| crystal | symmetry | theory | remark | magnetic moment [μB/atom] |
|---|---|---|---|---|
| hexagonal Li4(O2)F3 | P-6m2 | r2SCAN | the magnetic order is undecided | 0.11 |
| MgAl2S4 | P63mc | r2SCAN+rVV10 | - | 0.00 |
| hexagonal HfMoP | P-62m | r2SCAN | - | 0.00 |
| monoclinic FeSbTe | P21/c | r2SCAN | - | 0.00 |
| hexagonal bismuth fluoride (BiF3) | P63/mmc | r2SCAN | - | 0.00 |
| rhombohedral YSnAs2 | R-3m | r2SCAN+rVV10 | - | 0.00 |
| tetragonal TcIr3PtBe3 | P4mm | PBEsol | - | 0.00 |
| trigonal cesium hexafluorogermanate (Cs2GeF6) | P-3m1 | r2SCAN | - | 0.00 |
| hexagonal sodium phosphide | - | r2SCAN | - | 0.00 |
| tetragonal Pt2Cu2Al | I4/mmm | r2SCAN | - | 0.00 |
| tetragonal LaPtC | P4/mmm | r2SCAN | - | 0.00 |
| monoclinic Rb2BeTiO4 | Cm | r2SCAN+rVV10 | - | 0.00 |
| tetragonal barium perrhenate (BaRe2O8) | I-4 | r2SCAN | - | 0.00 |
| beta-bismuth monoiodide | - | rev-vdW-DF2 | - | 0.00 |
| Ti2Ga | P63/mmc | r2SCAN | - | 0.22 |
| tetragonal SiSb | P4/nmm | PBEsol | - | 0.00 |
| hexagonal ZrRuSi | P-62m | r2SCAN+rVV10 | - | 0.00 |
| orthorhombic LaRhGeSi | Cmcm | r2SCAN | - | 0.00 |
| K2AuAs | Cmcm | vdW-DF3-opt2 | - | 0.00 |
| orthorhombic Ca2Co3NiB4 | C222 | r2SCAN | - | 0.00 |
| tetragonal ordered Ga0.5Al0.5Cl2 | P4/nbm | r2SCAN+D4 | - | 0.00 |
| trigonal CoZnSn2 | P-3m1 | r2SCAN | - | 0.00 |
| cubic Laves phase YIr2 | - | r2SCAN | - | 0.00 |
| trigonal LiYMgBr6 | P312 | r2SCAN+rVV10 | - | 0.00 |